First-principles data

Formula & Case & Functional & Remark & Result \\
\hline
hydrogenated amorphous silicon carbide (SiC:H) with 42% H (modelled as Si40C44H60) & reaction Si-C + HCl → Si-Cl + H-C of one molecule with one Si-C bond, lowest found in a search over such bonds & r²SCAN+rVV10 & this method missed its lab check on reaction energies; the glass is a bond-switching model & reaction energy ΔE referenced to the isolated molecule and the bare glass, negative if favorable -1.66 eV \\
reaction Ni(Cp)* → Ni* + (Cp)* on Al-terminated NiAl(100) & - & RPBE//rev-vdW-DF2 & this method puts whole depositions too far uphill & energy change of the surface reaction, each species adsorbed on its own 0.19 eV \\
otherwise adsorbate-free GaN(10-10) surface & reaction SiH4(g) + NH2* → NH(SiH3)* + H2(g) (exchange with a surface group; the molecule's Si atom gives one of its own H atoms to the leaving group, and takes the surface's) at a surface Ga atom, with an H-terminated N neighbour, 1.32 nm² supercell & ωB97M-V//r²SCAN+rVV10 & not checked against measurements; other bonds change too; the reference surface relaxed to a lower form; the surface rearranged as it relaxed & reaction energy from separated reactants to separated products -1.53 eV; reaction energy ΔE, separated reactants → adsorbed products (before desorption) -1.65 eV; product desorption energy 0.12 eV \\
the reaction Al(CH3)2Cl* → Al(CH3)2* + Cl* on Al/Cu-terminated θ-CuAl2(101) & - & rev-vdW-DF2 & this method puts whole depositions too far uphill & energy change of the surface reaction, each species adsorbed on its own 0.12 eV \\
the reaction CH3I* → CH3* + I* on Sc/Si-terminated ScSi(010) (axes c < a < b) & - & rev-vdW-DF2 & not checked against measurements & energy change of the surface reaction, each species adsorbed on its own -2.32 eV \\
splitting of surface-bound SiH3Cl into adsorbed SiH3 and one chlorine adatom on the silicon-terminated (110) face of Mo3Si precovered with 5.9 iodine atoms per square nanometer & in-plane cell area 1.35 nm² & r²SCAN+rVV10//rev-vdW-DF2 & not checked against measurements; an adsorbed state may be short-lived & energy change of the surface reaction, each species adsorbed on its own 1.09 eV \\
reaction Hf(cyclo[CCHCHCHCH])CpCl* → Hf(cyclo[CCHCHCHCH])Cl* + (Cp)* on Hf/N-terminated HfN(100) & - & rev-vdW-DF2 & this method puts whole depositions too far uphill & energy change of the surface reaction, each species adsorbed on its own 0.22 eV \\
AlH2(N(CH3)2)* → AlH2* + N(CH3)2* on Al/Ru-terminated RuAl(110) & - & r²SCAN+rVV10//rev-vdW-DF2 & this method puts whole depositions too far uphill; the slab's lower magnetic state isn't used & energy change of the surface reaction, each species adsorbed on its own 0.97 eV \\
NHN* dissociation to N2* + H* at the (100) surface of rhodium & - & r²SCAN+rVV10//rev-vdW-DF2 & not checked against measurements & energy change of the surface reaction, each species adsorbed on its own -0.41 eV \\
reaction Al(iPr-amd)Cl2* → AlCl2* + iPr-amd* on Al/Cu-terminated η2-CuAl(001) (axes b < c < a) & iPr-amd: N,N'-diisopropylacetamidinate & r²SCAN+rVV10//rev-vdW-DF2 & this method puts whole depositions too far uphill & energy change of the surface reaction, each species adsorbed on its own -0.04 eV \\
dissociation of adsorbed Al(N(CH3)2)Cl into adsorbed AlCl and adsorbed N(CH3)2 on Al-terminated D023-ZrAl3(110) & - & rev-vdW-DF2 & this method puts whole depositions too far uphill & energy change of the surface reaction, each species adsorbed on its own 0.17 eV \\
dissociation of adsorbed Co(CH2CHCH2) into adsorbed Co(CH2CHCH) and H on the Co/Si-terminated CoSi2(110) surface & - & RPBE//rev-vdW-DF2 & this method puts whole depositions too far uphill & energy change of the surface reaction, each species adsorbed on its own 0.28 eV \\
reaction Mo(Cp)* → Mo(cyclo[CCHCHCHCH])* + H* on Mo/Si-terminated tetragonal MoSi2(110) & - & optB88-vdW//rev-vdW-DF2 & this method puts whole depositions too far uphill & energy change of the surface reaction, each species adsorbed on its own 0.39 eV \\
splitting of Al(C2H5)Cl2* into AlCl2* and C2H5* on the Ni2Al3(10-11) surface with aluminum as the outermost layer & - & optB88-vdW//rev-vdW-DF2 & this method puts whole depositions too far uphill & energy change of the surface reaction, each species adsorbed on its own 0.24 eV \\
amorphous Ta3N5 & reaction Ta-N + HCl → Ta-Cl + H-N of one molecule with one Ta-N bond, at one 1.94 Å bond picked for a low product, with the attacked Ta bonded to 5 N, and the leaving N to 3 Ta at angles of 100° and 102° to the bond & PBE0-D3(BJ) on r²SCAN+rVV10 geometries & the same calculation in r2SCAN+rVV10 missed its lab check on reaction energies; a learned potential made the glass; other bonds change too; the search is unsure in glasses with a metal; the molecule falls apart with no barrier; the attacked bond doesn't fully break & reaction energy ΔE referenced to the isolated molecule and the bare glass, negative if favorable -1.27 eV \\
α-AlF3(01-12) with one extra AlF3 formula unit & ligand transfer F* + TiCl4 → Cl* + TiFCl3, which hands Cl to the added Al atom (originally bonded to 5 F; already with 2 Cl in place of as many F), surface area of 1.92 nm² per cell & rev-vdW-DF2//r²SCAN+rVV10 & not checked against measurements; a state may be metastable & ΔEr between separated reactants and separated products, surface in its lowest-lying structure found 0.19 eV \\
otherwise adsorbate-free Si(001)-(2×1) slab containing rebonded SB steps & reaction CH3* + H* → CH4(g) (recombinative desorption) at two neighbouring rebonded atoms at a step's foot (Ge-CH3 and Ge-H), A = 4.73 nm² per surface cell & HSE06-D3(BJ)//r²SCAN+rVV10 & not checked against measurements; a structure isn't fully relaxed; other bonds change too; the steps were kept buckled, though a level form with spins is lower in some methods & ΔE to the non-interacting products (reaction energy) 1.09 eV; product desorption energy 0.01 eV \\
NH2/NH-terminated a-Si3N4 (4.3 NH2 nm⁻², 4.3 NH nm⁻²) & etch step (*N)Si(OH)3 + H2O(g) + H2O(g) → *NH + H2O(g) + Si(OH)4(g) (H2O breaking the last Si-N back bond, with a second H2O as the proton's relay; once the site has reacted with 2 H2O), scission of the 1.75 Å bond at the Si with starting bonds Si-O 1.62, 1.64, 1.64 Å and Si-N 1.75 Å, in-plane cell area 1.16 nm² & HSE06-D3(BJ)//r²SCAN+rVV10 & not checked against measurements; its edge-sharing tetrahedra may be unusually reactive; one patch of a glass that a learned potential made; one site of one small amorphous model; the surface is metastable, as it has a lower form & reaction energy from separated reactants to separated products 0.16 eV; energy of the adsorbed products relative to the separated reactants -1.60 eV; energy required to desorb both gaseous products 1.76 eV \\
SiHF3* dissociation to SiF3* + H* over Si-terminated HfSi(210) (lattice constants b < c < a) & - & rev-vdW-DF2 & not checked against measurements & energy change of the surface reaction, each species adsorbed on its own -0.05 eV \\
amorphous Si40O70 (SiOₓ, x = 1.75) & reaction Si-Si + NH3 → Si-NH2 + H-Si of one molecule with one Si-Si bond, attack on Si bonded to 3 O and 1 Si at one representative 2.32 Å bond, displacing Si bonded to 2 O and 2 Si at 106°, 106° and 117° to the breaking bond & rev-vdW-DF2 on r²SCAN+rVV10 geometries & the same calculation in r2SCAN+rVV10 missed its lab check on reaction energies; the glass is a bond-switching model; other bonds change too & reaction energy ΔE referenced to the isolated molecule and the bare glass, negative if favorable 0.24 eV \\
the reaction SiH2CH3* → CH3* + SiH2* on Si/Ti-terminated Ti5Si3(0001) & - & rev-vdW-DF2 & not checked against measurements; the program warned about an electronic state & energy change of the surface reaction, each species adsorbed on its own -0.19 eV \\
bare Ni(100) & etch step XeF2(g) → F (on 2 Ni) + XeF (on 2 Ni) (XeF2 breaking its Xe-F bond), 0.96 nm² cell & rev-vdW-DF2//r²SCAN+rVV10 & not checked against measurements & E(product) − E(separated reactants) -2.39 eV \\
α-cristobalite SiO2(101) with 4.9 single silanols per nm² & reaction O-AlMeCl* + H2O → O-AlMe(OH)* + HCl (co-reactant's ligand exchange; following O-H* + AlMe2Cl → O-AlMeCl* + CH4; the grafted Al is bonded to one O and one OH of the surface), 1.63 nm² cell & RPBE//r²SCAN+rVV10 & not checked against measurements & reaction energy from separated reactants to separated products 0.12 eV; ΔE (separated reactants → adsorbed products, before desorption) 0.05 eV; gaseous product desorption energy 0.07 eV \\
CH3N(CH3)NH* dissociation to CH3N(CH2)NH* + H* at the (111) surface of platinum & - & RPBE//rev-vdW-DF2 & not checked against measurements & energy change of the surface reaction, each species adsorbed on its own 0.17 eV \\